formula & space group & case & theory & remark & result \\
\hline
Mn2Ga2Se5 & No. 164 & atomically thin sheet, 2L & DFT-LDA & not the ground state; doubtful & spin polarisation in the vicinity of the Fermi level -4.93 % \\
Ni3Fe(0001) slab & No. 194 & 6.0 Å thick & DFT (PBEsol) & doubtful & spin polarisation in the vicinity of the Fermi level -59.50 % \\
ZrVAg2Ga4 & P4mm & - & HSE06 hybrid DFT & - & spin polarisation in the vicinity of the Fermi level -4.64 %; highest spin magnetic moment among all atomic sites 2.499 μB \\
Ni2AuZn & - & (100)-oriented film, roughly 8 angstroms thick, using the ordered phase's crystallographic axes, outermost gold atoms replaced by silver & r2SCAN meta-GGA & doubtful: the cells may differ in a second way, such as a distortion that only some of them made, so their differences needn't come from the stated change & spin polarisation in the vicinity of the Fermi level -54.99 %; highest spin magnetic moment among all atomic sites 0.584 μB \\
FePd3Cu(100) slab & No. 63 & 3.9 Å thick & DFT (PBEsol) & doubtful & spin polarisation in the vicinity of the Fermi level -53.87 % \\
Cr2Pt6B(111) slab & No. 225 & 4.6 Å thick & r2SCAN meta-GGA & - & spin polarisation in the vicinity of the Fermi level 60.58 % \\
Hf2MnIr(110) slab & No. 123 & 9.0 Å thick & r2SCAN meta-GGA & - & spin polarisation in the vicinity of the Fermi level -28.56 %; highest spin magnetic moment among all atomic sites 3.785 μB \\
CrAg8 & No. 139 & - & DFT-LDA & doubtful & spin polarisation in the vicinity of the Fermi level -4.12 % \\
Ti3VN4 & No. 65 & Mn replacing vanadium, substitution level 1/4 & HSE06 hybrid DFT & - & spin polarisation in the vicinity of the Fermi level -50.17 %; M_tot per cell 8.443 μB; highest spin magnetic moment among all atomic sites 4.140 μB \\
MoMn2Al & No. 225 & neutral Mn antisite on the Mo site, calculated in a cell of 32 atoms & r2SCAN meta-GGA & doubtful: the run may have ended in a false, metastable or unconverged electronic or spin state & spin polarisation in the vicinity of the Fermi level 7.46 %; M_tot per cell 44.65 μB \\
EuIn4 & - & (110)-oriented film, ≈9 Å thick, In → Mg substitution at the outermost In sites & DFT (PBEsol) & - & spin polarisation in the vicinity of the Fermi level 45.30 %; highest spin magnetic moment among all atomic sites 6.912 μB \\
VWPd4 & P4/mmm & (101) surface, 10.6 Å film & r2SCAN+rVV10 & doubtful: the run may have ended in a false, metastable or unconverged electronic or spin state & spin polarisation in the vicinity of the Fermi level 19.89 %; highest spin magnetic moment among all atomic sites 1.887 μB \\